DFT results

compound, system, method, remark, bond dissociation energy at 0 K [eV]
gas-phase dissociation SnH(vinyl) → SnH + C2H3, -, CCSD(T)//ωB97X-D3(BJ), not checked against measurements, 2.73
the gas-phase dissociation SiOI2 → SiI2 + O, -, PBE0-D3(BJ)//ωB97X-D3(BJ), not checked against measurements, 5.36
gas-phase atomization of InBr to In + Br, -, B2GP-PLYP-D3(BJ)//ωB97X-D3(BJ), not checked against measurements, 3.91
gas-phase dissociation CoCp(C2H4) → CoCp + C2H4, -, ωB97M-V//ωB97X-D3(BJ), not checked against measurements, 1.70
gas-phase dissociation Co(C2Me2)(CO)(NO) → Co(CO)(NO) + MeC≡CMe, C2Me2: 2-butyne, r²SCAN-D4//ωB97X-D3(BJ), not checked against measurements, 2.18
unimolecular decomposition of Si(O)H(g) to SiH(g) and O(g), -, ωB97M-V//ωB97X-D3(BJ), not checked against measurements, 5.97
the gas-phase dissociation NbF5(PH3) → NbF4(PH3) + F, -, r²SCAN-D4//ωB97X-D3(BJ), not checked against measurements, 5.53
gas-phase dissociation SiF2(SMe) → SiF2 + SMe, -, CCSD(T)//ωB97X-D3(BJ), not checked against measurements, 1.60
gas-phase dissociation HiPr-fmd → (CH3)2CHNCHNH + iPr, "parent molecule: N,N'-diisopropylformamidine", ωB97M-V//ωB97X-D3(BJ), not checked against measurements, 3.43
gas-phase dissociation TiCpCl → TiCl + Cp, -, B2GP-PLYP-D3(BJ)//ωB97X-D3(BJ), not checked against measurements, 4.71
the gas-phase dissociation FeCl(CO) → Fe(CO) + Cl, -, r²SCAN-D4//ωB97X-D3(BJ), not checked against measurements; a ground state's spin is unsure, 4.86
AlCl2 + OCH2CF3 dissociation channel of the isolated AlCl2(OCH2CF3) molecule, -, ωB97M-V//ωB97X-D3(BJ), not checked against measurements, 5.09
unimolecular decomposition of SiClBr3(g) to SiBr3(g) and Cl(g), -, CCSD(T)//ωB97X-D3(BJ), not checked against measurements, 4.50
gas-phase dissociation GeH3(OSiMe3) → GeH3 + OSiMe3, -, B2GP-PLYP-D3(BJ)//ωB97X-D3(BJ), not checked against measurements, 4.55
the gas-phase dissociation NHiPr → MeCH=NH + CH3, parent molecule: isopropylaminyl radical, ωB97M-V//ωB97X-D3(BJ), not checked against measurements, 0.71
gas-phase dissociation CH2=CMeCOOMe → CH3OCO + CH3CCH2, parent molecule: methyl methacrylate, PBE0-D3(BJ)//ωB97X-D3(BJ), not checked against measurements, 4.23